Q: What does HSE06 hybrid DFT give for a neutral Al vacancy in LiAlO2 in I41/amd (40-atom cell)?
A: The computed width of the largest electronic gap close to E<sub>F</sub> is 6.442 eV, the computed HOMO-LUMO gap is 0.000 eV, the net spin magnetization integrated over the cell is 3 Bohr magnetons and the largest single-site spin moment (m<sub>max</sub>) is 0.671 Bohr magnetons.

Q: What does BLYP give for a neutral Ge vacancy in TiGeO4 in I41md (48-atom cell) (remark: doubtful: the moment doesn't fit the electron count, so bands are partly filled on this k-mesh)?
A: The computed width of the largest electronic gap close to E<sub>F</sub> is 1.480 eV and the computed HOMO-LUMO gap is 0.000 eV.